Computed values

## the aqueous oxidation of the Si-Si bond of Si(SiH3)(OH)2-SiH3 (a cluster model of silicon) by HO2⁻, 1 further explicit water, etchant at 1 mol/L, multistep oxidation
LC-ωPBE-D3(BJ)/SMD//B3LYP-D4 results
remark: this method missed its lab check; rough, as its top isn't a saddle; with so few waters the barrier may be far off
Gibbs energy barrier at 25 °C (largest rise from the reactants or any minimum reached first): 38.7 kJ/mol
log10 of the Eyring rate per bond in s⁻¹ (25 °C, 1 mol/L of etchant): 6.0

## Si–H bond oxidation in SiH3-H by aqueous ClO⁻, alternative to the lowest reaction path found, via single-step oxidation, 3 extra explicit waters, c(etchant) = 1 mol/L
r²SCAN-D4/SMD//B3LYP-D4 results
remark: this method missed its lab check; only the oxidant's O transfer was searched, and its Cl transfer may be much faster
Gibbs energy barrier at 25 °C (largest rise from the reactants or any minimum reached first): 50.2 kJ/mol

## Si-Si bond cleavage in SiH(OH)2-SiH3 (a cluster model of silicon) by NH2O⁻ in aqueous solution, explicit solvation by 3 further H2O, 1 mol dm⁻³ etchant, by an associative mechanism
r²SCAN-D4/SMD//B3LYP-D4 results
remark: this method missed its lab check
Gibbs energy barrier at 25 °C (largest rise from the reactants or any minimum reached first): 41.7 kJ/mol
log10 of the Eyring rate per bond in s⁻¹ (25 °C, 1 mol/L of etchant): 5.5

## Zr-O bond cleavage of the Zr silicate cluster model ZrF3-OSi(OH)3 by acid hydrolysis with H3O⁺ in water, 3 additional explicit water molecules, 1 M etchant, hydrolysis
LC-ωPBE-D3(BJ)/SMD//B3LYP-D4 results
remark: this method missed its lab check; B3LYP-D4 and ωB97M-V disagree, so the saddle may be misplaced; the metal has fewer neighbors than in many solids, so may react far more easily than its film; the metal may hold too few waters; ωB97M-V's barriers on metals are below measured ones; forms with a further bridge, which can be much lower, were left out
Gibbs energy barrier at 25 °C (largest rise from the reactants or any minimum reached first): 13.9 kJ/mol
log10 of the Eyring rate per bond in s⁻¹ (25 °C, 1 mol/L of etchant): 10.4

## the aqueous cleavage of the Si-Si bond of Si(SiH3)(SnH3)(OH)-SiH3 (a cluster model of SiGeSn) by HF2⁻, 3 further explicit waters, etchant at 1 mol/L, associative path
PBE0-D3(BJ)/SMD//B3LYP-D4 results
remark: this method missed its lab check
Gibbs energy barrier at 25 °C (largest rise from the reactants or any minimum reached first): 75.8 kJ/mol
log10 of the Eyring rate per bond in s⁻¹ (25 °C, 1 mol/L of etchant): -0.5

## the aqueous cleavage of the Si-O bond of Si(CH3)(OH)2-OSiH3 (a cluster model of a low-k organosilicate) by OH⁻, 1 further explicit water, etchant at 1 mol/L, associative path
ωB97M-V/C-PCM//B3LYP-D4 results
remark: this method missed its lab check; with so few waters the barrier may be far off
Gibbs energy barrier at 25 °C (largest rise from the reactants or any minimum reached first): 46.8 kJ/mol
log10 of the Eyring rate per bond in s⁻¹ (25 °C, 1 mol/L of etchant): 4.6

## H2F3⁻-induced Si–O scission of Si(NH2)2(OH)-OSiH3 (SiON cluster model) in water, explicit solvation by 3 further H2O, 1 mol dm⁻³ etchant, by an associative mechanism
PBE0-D3(BJ)/SMD//B3LYP-D4 results
remark: this method missed its lab check; probably overstates the barrier, as another protonated group would leave first
Gibbs energy barrier at 25 °C (largest rise from the reactants or any minimum reached first): 87.1 kJ/mol
log10 of the Eyring rate per bond in s⁻¹ (25 °C, 1 mol/L of etchant): -2.5

## F⁻-induced scission of the Hf–O bond of HfF3-OSi(OH)3 (a model cluster for Hf silicate) in water, 3 extra explicit H2O, [etchant] = 1 M, incoming ligand coordinates to the metal first
PBE0-D3(BJ)/SMD//B3LYP-D4 results
remark: this method missed its lab check; the metal has fewer neighbors than in many solids, so may react far more easily than its film; the metal may hold too few waters; ωB97M-V's barriers on metals are below measured ones; forms with a further bridge, which can be much lower, were left out
Gibbs energy barrier at 25 °C (largest rise from the reactants or any minimum reached first): 56.9 kJ/mol
log10 of the Eyring rate per bond in s⁻¹ (25 °C, 1 mol/L of etchant): 2.8